| Compound | Symmetry | Case | Functional | Remark | Result |
|---|---|---|---|---|---|
| tetragonal rutile SnO₂ | - | Ni_Sn defect, charge -2, spin 1, about D2h symmetry, nucleus: O with 2 Sn at 2.01 Å and 1 Ni at 2.08 Å, 2.08 Å from the atom with the most spin, mean of 2 alike | DD-PBE0 on HSE06 geometries | - | isotropic hyperfine interaction with the oxygen-17 nucleus -27.7 MHz; ¹⁷O dipolar hyperfine coupling T (A∥ = a_iso + 2T) -2.98 MHz; ¹⁷O quadrupolar coupling constant C_Q 6.49 MHz; atomic spin population (Voronoi partitioning) 0.028 electrons |
| WO3 | P21/c | Pt on W's site | HSE | spin-orbit coupling matters here, and is left out; less sure for a partly filled d or f shell; the host's gap is unsure | (0/−1) acceptor level above the valence band 1.12 eV; (0/−1) acceptor level below the conduction band 2.05 eV; (−1/−2) double acceptor level above the valence band 1.52 eV; (−1/−2) double acceptor level below the conduction band 1.64 eV; (−2/−3) triple acceptor level above the valence band 2.76 eV; (−2/−3) triple acceptor level below the conduction band 0.40 eV |
| hydroxylated monoclinic HfO₂(-111) with 2.3 terminal and 2.3 bridging OH/nm² | - | reaction (O)2Hf(NEtMe)2* + H2O → (O)2Hf(NEtMe)(OH)* + HNEtMe (co-reactant's ligand exchange; following O-H* + Hf(NEtMe)4 → O-Hf(NEtMe)3* + HNEtMe and then O-H* + O-Hf(NEtMe)3* → (O)2Hf(NEtMe)2* + HNEtMe; the grafted Hf is bonded to three O of the surface), 1.31 nm² surface cell | r²SCAN+rVV10 | this method missed its lab check on barriers; the path ends above the lowest product, and the step's own rise may be far lower | overall kinetic barrier for reaction and desorption (largest cumulative climb between any state and a later one) 1.44 eV |
| a-Ga-Zn-O (cation ratio Ga:Zn = 2:1) | - | Zn atom (bonded to 4 O; 3.87 Å from the defect) at an O vacancy holding one H (charge -1; as H on metal; the missing O was bonded to 3 Ga; nearest metals Ga at 1.2 Å, Ga at 1.8 Å, Ga at 2.8 Å, Ga at 2.9 Å and Zn at 3.5 Å) | r²SCAN | not checked against measurements; a learned potential made the glass; metals trap two of the electrons; without the cell's charged background, about 0.2 eV higher per unit of positive charge; with the core hole its sign may differ | Zn 1s BE shift (initial state only) vs. mean Zn BE of the defect-free film -0.28 eV; initial-state Zn 1s core-level binding energy shift relative to the same atom in the defect-free structure -0.07 eV |